Calculated properties

[transition-state theory on CCSD(T)//PBE0-D3(BJ)] the gas-phase reaction Sn(vinyl)Cl3 → SnHCl3 + C2H2 (remark: not checked against measurements): log10 of the high-pressure rate constant in s⁻¹ (200 °C) = -26.8, log10 of the high-pressure rate constant in s⁻¹ (300 °C) = -19.7, log10 of the high-pressure rate constant in s⁻¹ (400 °C) = -14.7
[transition-state theory on CCSD(T)//PBE0-D3(BJ)] gas-phase reaction SeH(iPr) → SeH2 + propene (remark: not checked against measurements): log10 of the high-pressure rate constant in s⁻¹ (200 °C) = -13.0, log10 of the high-pressure rate constant in s⁻¹ (300 °C) = -8.3, log10 of the high-pressure rate constant in s⁻¹ (400 °C) = -5.0
[transition-state theory on r²SCAN-D4//PBE0-D3(BJ)] gas-phase reaction As(OiPr)3 → As(OH)(OiPr)2 + propene (remark: not checked against measurements): log10 of the high-pressure rate constant in s⁻¹ (200 °C) = -10.8, log10 of the high-pressure rate constant in s⁻¹ (300 °C) = -6.5, log10 of the high-pressure rate constant in s⁻¹ (400 °C) = -3.4
[transition-state theory on PBE0-D3(BJ)] the gas-phase reaction Sn(NHMe)4 → SnH(NHMe)3 + HN=CH2 (remark: not checked against measurements): log10 of the high-pressure rate constant in s⁻¹ (200 °C) = -12.1, log10 of the high-pressure rate constant in s⁻¹ (300 °C) = -7.6, log10 of the high-pressure rate constant in s⁻¹ (400 °C) = -4.5